First-principles data

[TASK on r²SCAN+rVV10 geometries] a shorted capacitor of tetragonal (P4mm) PbZr0.5Ti0.5O3 (001) between Al(001) electrodes, 16 cation planes thick, ending in (Zr,Ti)O2 below and PbO above, ordered alloy, fcc Al strained to fit the film, abrupt single-domain model, polarized toward the top interface (remark: not checked against measurements; an electrode reconstructed; carriers spilled into the film in r2SCAN+rVV10, so barriers and fields reflect a pinned band edge, not the interface): out-of-plane electric field Ez inside the film (negative if antiparallel to P) = 3.9 MV/cm